With r2SCAN, we obtain for Hf4Mn3Rh [P2/m] a log-log slope of magnetic moment versus volume of 1.48 and an incompressibility K of 104 GPa.
With r2SCAN, we obtain for LaIr2Zn2B [P4/mmm] a lightness (L*) of 72, a CIE 1976 a* coordinate of 3, a b* coordinate in CIELAB colour space of -1 and a colour coordinate C* (CIELAB) of 3.
With r2SCAN, we obtain for La2Cu2As3O [P2_1/m] an enthalpy of formation of -1.46 eV/atom.
With r2SCAN, we obtain for BaAu2Sn2 [P4/nmm] an ε1 at 633 nm of -4.7 and an ε″(633 nm) of 14.
Calculations on TaMoGa [I4mm] with r2SCAN yield an ωp of 2.86 eV, a root-mean-square Fermi velocity of 3.99 ×10⁵ m/s, a λ × ρ0 of 26.5 ×10⁻¹⁶ Ω m², a min. plasma freq. of 2.65 eV, a highest plasma frequency ωp in any direction of 3.26 eV and a ρλ product along the best axis of 20.5 ×10⁻¹⁶ Ω m².
With r2SCAN, we obtain for Ba2Ca3Pt4 [P2_1/c] an average atomic basin volume of barium from Bader analysis of 26.8 Å³, an average atomic basin volume of calcium from Bader analysis of 14.2 Å³ and an average atomic basin volume of platinum from Bader analysis of 35.3 Å³.
With r2SCAN, we obtain for Sc2RhGeSi [C2/m] a worst-axis resistivity scaling figure of merit ρ0 × λ of 32.3 ×10⁻¹⁶ Ω m².
With r2SCAN, we obtain for BaAl2Si2 [I4/mmm] an average interband ε₂ between 800 and 2500 nm of 11.
Calculations on TiPtZn [P6_3/mmc] with r2SCAN yield an absorption cross section per unit volume of a small sphere in water from 400 to 700 nm of 15 μm²/μm³ and an absorption cross section per unit volume of a small sphere in water from 700 to 1350 nm of 4.2 μm²/μm³.
With r2SCAN, we obtain for HgGeTeO6 [P312] a mh* (ab plane) of 1.5 mₑ and a hole effective mass along the c axis of 0.91 mₑ.
Calculations on W3B2 [Immm] with r2SCAN yield a closest B–B contact distance of 1.74 Å and a minimum tungsten–boron bond distance d_min of 2.23 Å.
Calculations on Cs2NbCl5F [I4mm] with r²SCAN+rVV10 yield an effective mass of electrons of 4.60 mₑ.